Computed values

Calculations on a surface O atom (bonded to Si; accepting an H bond from N, accepting an H bond from O; 0.5 Å below the adsorbate-free surface's top heavy atom) beside reacted Zr(NEt2)4 (turned into C16H42N4Zr (with H2 from the slab, on O)) on α-cristobalite SiO2(101) surface with 4.9 single silanol groups per nm² (0.61 nm⁻² coverage) with r²SCAN on r²SCAN+rVV10 geometries (remark: other products may be lower) yield an O Bader charge (ground state) of -1.53 e and a Bader charge on O in the core-hole state, including the charge of the hole of -0.86 e.